First-principles data

## Ti-terminated NaCl-type TiN(111)/fcc Rh(111) heterostructure, lower crystal first, 7:9 ratio of surface cells, max. strain 0.9%, 19° between close-packed directions of adjacent crystals
r²SCAN results
remark: an idealized interface
interlayer spacing (between the lower TiN and the upper Rh): 2.13 Å
shortest N-Rh distance (between the lower TiN and the upper Rh): 3.36 Å
shortest Ti-Rh distance (between the lower TiN and the upper Rh): 2.31 Å

## Sr2Cu6P5 in I4/mmm, r2SCAN structure
r²SCAN + SOC results
ballistic conductance per area (across the (001) plane): 0.192 ×10¹⁵ S/m²
ballistic conductance per area (across the (100) plane): 0.262 ×10¹⁵ S/m²
ballistic conductance per area (across the (110) plane): 0.253 ×10¹⁵ S/m²
ballistic conductance per area (across the (101) plane): 0.262 ×10¹⁵ S/m²
ballistic conductance per area (across the (111) plane): 0.253 ×10¹⁵ S/m²

## (001) surface of CuCl2, reaction Cu(acac)* + Cl* → Cu vacancy + CuCl(acac)(g) at a top Cu atom (originally bonded to 4 Cl), 1.67 nm² slab cell
r²SCAN+rVV10 results
remark: not checked against measurements; a lower magnetic state may exist
desorption energy of the etch product: 1.96 eV

## free-standing monolayer 1T-SnS2
r²SCAN+rVV10 + SOC results
remark: such values missed their lab check
valence band maximum relative to the vacuum level: -7.11 eV

## wurtzite AlN, zirconium-for-aluminum substitution, BTE-RTA, T = 300 K, q = +1, n_def = 1e20 cm⁻³, carrier-phonon scattering not included
PBEsol (partly with r²SCAN force constants) + T-matrix and Boltzmann transport results
remark: the same calculation in r2SCAN missed its lab check on dopants that give free carriers; the defect's scattering is probably a little low
phonon frequency (below which 50% of the heat is carried): 5.6 THz
phonon mean free path (below which 50% of the heat is carried): 86 nm

## Si-I, vanadium interstitial, charge 0, spin 5/2, about Td symmetry, nucleus: Si with 4 Si at 2.35 to 2.36 Å, 5.95 Å from the atom with the most spin, mean of 12 alike
r²SCAN on HSE06 geometries results
remark: the ground state is unsure
net spin on the atom (in its Voronoi cell): 0.015 electrons

## melt-quenched amorphous InGaZnO4 (quench rate 270 K/ps), O atom (bonded to 2 In and 1 Ga; 3.37 Å from the defect) at interstitial H (charge -1; as H on metal; nearest metals Zn at 1.6 Å, In at 1.8 Å, Zn at 3.0 Å, Ga at 3.2 Å and In at 3.3 Å)
r²SCAN results
remark: not checked against measurements; a learned potential made the glass; usually not the lowest form at this charge; includes a lasting rearrangement of the glass; without the cell's charged background, about 0.2 eV higher per unit of positive charge; with the core hole its sign may differ
initial-state O 1s binding-energy shift (relative to its element's mean in the defect-free film): -0.05 eV
initial-state O 1s binding-energy shift (relative to the same atom without the defect): 0.19 eV

## substoichiometric polar Pca2_1 ZrO2 with uncompensated oxygen vacancies occupying 6.25% of the O sublattice, fully relaxed (zero stress), Zr32O60 supercell, single ferroelectric domain, Voigt axes 1 ∥ long lattice vector and 3 ∥ P counted from fluorite
r²SCAN results
remark: not checked against measurements
elastic constant C44: 84 GPa
elastic constant C55: 84 GPa
elastic constant C66: 121 GPa